Calculated properties

| Compound | Symmetry | Theory | Remark | Calculated gap between occupied and unoccupied bands at the sampled k-points (may overestimate the band gap, reported as 0 below 0.1 eV) [eV] |
|---|---|---|---|---|
| Ni₅CuO₈ | #166 | DFT (r2SCAN) | - | 0.00 |
| Ir₇Fe₁₆Ti₆ | #225 | DFT (PBE) | - | 0.00 |
| Sn₄NiLu | #65 | DFT (PBE) | - | 0.00 |
| perovskite lutetium nickelate | #62 | PBE+U | - | 0.00 |
| Sr2CoZn2F10 | C2/m | DFT (r2SCAN) | - | 2.05 |
| Fe₃Rb₂CsF₉ | #194 | PBE+U | - | 3.61 |
| VCa₃NaO₆ | #167 | DFT (r2SCAN) | - | 2.08 |
| CrAgLiF₆ | #163 | DFT (r2SCAN) | - | 0.00 |
| rhombohedral lanthanum ferrite | #167 | PBE+U | - | 2.96 |
| Eu4MgSi2N6 | Fddd | PBE+U | - | 0.86 |
| CoMn₄C₂P | #140 | DFT (PBE) | - | 0.00 |
| Ca7NiIr2O12 | R32 | DFT (r2SCAN) | - | 0.00 |
| Y2CrB6C4 | Pbam | DFT (PBE) | - | 0.00 |
| Cr₁₁Nd₃B₄ | #65 | DFT (PBE) | 4f levels left out | 0.00 |
| Co₂MnCs₃F₉ | #194 | DFT (r2SCAN) | - | 0.00 |
| Ni₃Hf₂Lu₂As₈ | #115 | DFT (PBE) | - | 0.00 |
| CoW₃B₃ | #63 | DFT (PBE) | - | 0.00 |
| TmEuNiAs2 | P63mc | PBE+U | 4f levels left out | 0.00 |
| pyrochlore V₂Dy₂O₇ | - | DFT (r2SCAN) | 4f levels left out | 0.00 |
| La3Cr5PbO14 | P321 | DFT (r2SCAN) | - | 0.21 |
| Al₂Ni₂Nd₃Ge | #63 | DFT (PBE) | 4f levels left out | 0.00 |
| Cu₈Au₂RuGd | #194 | PBE+U | - | 0.00 |
| Li3Ni4SnO8 | P-1 | DFT (r2SCAN) | - | 0.16 |
| Bi₂Zn₂MnO₈ | #14 | PBE+U | - | 0.00 |